DFT results

a-SiO<sub>2</sub> (4.1 OH/nm²), O atom (in C6H15O3Si; bonded to C and Si; accepting an H bond from O) of the adsorbed product of the step O-H* + Si(OEt)4 → O-Si(OEt)3* + EtOH, coverage 0.69 × 10¹⁴ cm⁻² by r2SCAN ΔSCF on r2SCAN+rVV10 geometries (remark: its lab check passed, but had no case like this; one small patch, and a learned potential made the glass; the surface is metastable, as it has a lower form; the product may have lower forms) -> core-level O 1s binding energy (from the vacuum level of the adsorbate-free surface, calibrated to one measured line) 538.16 eV, core-level O 1s binding-energy shift (relative to the substrate's own line) -0.05 eV, initial-state part of the O 1s shift (relative to the substrate's own line) -0.03 eV, final-state (screening) part of the O 1s shift (relative to the substrate's own line) -0.02 eV
clean α-Al<sub>2</sub>O<sub>3</sub>(0001), surface O atom (bonded to 5 Al; 2.1 Å below the adsorbate-free surface's top heavy atom) beside the adsorbed product of the step Hf(NEtMe)4 → Hf(NEtMe)3* + NEtMe*, coverage 0.73 × 10¹⁴ cm⁻² by HSE06 ΔSCF on r2SCAN+rVV10 geometries (remark: its lab check passed, but had no case like this; the product may have lower forms) -> core-level O 1s binding energy (from the vacuum level of the adsorbate-free surface, calibrated to one measured line) 535.73 eV, core-level O 1s binding-energy shift (relative to the substrate's own line) 0.49 eV
OH-terminated m-HfO<sub>2</sub>(-111) (terminal OH: 2.3 nm⁻², bridging OH: 2.3 nm⁻²), O atom (in C8H8O2Ru; bonded to C) of the adsorbed product of the step Ru(chd)(CO)3 → Ru(chd)(CO)2* + CO (chd = 1,3-cyclohexadiene), coverage 0.76 × 10¹⁴ cm⁻² by r2SCAN ΔSCF on r2SCAN+rVV10 geometries (remark: its lab check passed, but had no case like this; the product may have lower forms) -> core-level O 1s binding energy (from the vacuum level of the adsorbate-free surface, calibrated to one measured line) 538.15 eV, core-level O 1s binding-energy shift (relative to the substrate's own line) 2.94 eV, initial-state part of the O 1s shift (relative to the substrate's own line) 2.10 eV, final-state (screening) part of the O 1s shift (relative to the substrate's own line) 0.84 eV